Computed values

bixbyite In2O3 in Ia-3, Ga on In's site, S6-symmetric In site, charge +2
functional: HSE06 hybrid DFT
remark: rough, as an atom is too loosely held to be harmonic
stretching force constant between Ga and O (the 2 nearest O): 10.0 eV/Å²
stretching force constant between Ga and O (the 3rd nearest O): 11.8 eV/Å²
stretching force constant between Ga and O (the 4th nearest O): 0.2 eV/Å²
stretching force constant between Ga and O (the 5th nearest O): -0.6 eV/Å²
stretching force constant between Ga and O (the 6th nearest O): 0.7 eV/Å²